Calculated properties

According to PBE0-D3(BJ)/SMD//B3LYP-D4 with no outer waters, the aqueous conversion of [Ce(SO3)(H2O)7]⁺ (capped square antiprismatic, doublet, ligand bound by 2 O) to [Ce(SO3)(H2O)6]⁺ (dodecahedral, doublet, ligand bound by 2 O) (balanced by liquid water; ligand, in any protonation state: sulfite) (remark: not checked against measurements) has a standard Gibbs free energy change at 25 °C of -2.8 kJ mol⁻¹.

According to LC-ωPBE-D3(BJ)/SMD//B3LYP-D4 with no outer waters, the aqueous conversion of [In(C6H4O2)3]³⁻ (distorted octahedral, singlet, ligand bound by 6 phenolic O) to [In(C6H4O2)2(C6H5O2)(OH)]³⁻ (octahedral, singlet, ligand bound by 5 phenolic O, protonated at phenolic O) (balanced by liquid water; ligand, in any protonation state: catecholate) (remark: not checked against measurements) has a standard Gibbs free energy change at 25 °C of 29.1 kJ mol⁻¹.

At the ωB97M-V/SMD//B3LYP-D4 with no outer waters level, the aqueous conversion of [Ru(SO4)2(OH)(H2O)3]²⁻ (octahedral, doublet, ligand bound by 2 sulfuryl O) to [Ru(SO4)2(OH)(H2O)2]²⁻ (octahedral, doublet, ligand bound by 3 sulfuryl O) (balanced by liquid water; ligand, in any protonation state: sulfate) (remark: not checked against measurements) shows a standard Gibbs free energy change at 25 °C of 9.1 kJ mol⁻¹.

According to LC-ωPBE-D3(BJ)/SMD//B3LYP-D4 with no outer waters, the aqueous conversion of [Zr(P2O7)(H2O)6] (square antiprismatic, singlet, ligand bound by 2 phosphoryl O) to [Zr(HP2O7)(OH)(H2O)3] (pentagonal bipyramidal, singlet, ligand bound by 3 phosphoryl O, protonated at phosphoryl O) (balanced by liquid water; ligand, in any protonation state: pyrophosphate) (remark: not checked against measurements) has a standard Gibbs free energy change at 25 °C of -24.0 kJ mol⁻¹.

At the PBE0-D3(BJ)/SMD//B3LYP-D4 with no outer waters level, the aqueous conversion of [Ta(C5H9NO2)(OH)5] (octahedral, singlet, ligand bound by 1 carboxyl O, protonated at amine N) to [TaO(C5H9NO2)(OH)3(H2O)] (octahedral, singlet, ligand bound by 1 carboxyl O, protonated at amine N) (balanced by liquid water; ligand, in any protonation state: L-prolinate) (remark: not checked against measurements) shows a standard Gibbs free energy change at 25 °C of -1.4 kJ mol⁻¹.

At the ωB97M-V/SMD//B3LYP-D4 with 12 explicit outer waters and a learned potential's vibrations level, the aqueous conversion of [Sn(C2H8N2)(OH)]⁺ (trigonal pyramidal, singlet, ligand bound by 2 amine N) to [Sn(C2H8N2)(OH)(H2O)]⁺ (seesaw, singlet, ligand bound by 2 amine N) (balanced by liquid water; ligand, in any protonation state: ethylenediamine) (remark: not checked against measurements; unsure by about 10 kJ/mol) shows a standard Gibbs free energy change at 25 °C of 15.0 kJ mol⁻¹.

At the ωB97M-V/SMD//B3LYP-D4 with 12 explicit outer waters and a learned potential's vibrations level, the aqueous conversion of [Sc(H2PO4)2(H2O)4]⁺ (octahedral, singlet, ligand bound by 2 phosphoryl O, protonated at phosphoryl O ×4) to [Sc(H2PO4)2(H2O)6]⁺ (dodecahedral, singlet, ligand bound by 2 phosphoryl O, protonated at phosphoryl O ×4) (balanced by liquid water; ligand, in any protonation state: phosphate) (remark: not checked against measurements; unsure by about 10 kJ/mol) shows a standard Gibbs free energy change at 25 °C of 20.0 kJ mol⁻¹.

At the ωB97M-V/SMD//B3LYP-D4 with 12 explicit outer waters and a learned potential's vibrations level, the aqueous conversion of [Mg(C2HO4)(H2O)4]⁺ (octahedral, singlet, ligand bound by 2 carboxyl O, protonated at carboxyl O) to [Mg(C2HO4)(H2O)5]⁺ (octahedral, singlet, ligand bound by 1 carboxyl O, protonated at carboxyl O) (balanced by liquid water; ligand, in any protonation state: oxalate) (remark: not checked against measurements; unsure by about 10 kJ/mol) shows a standard Gibbs free energy change at 25 °C of 6.0 kJ mol⁻¹.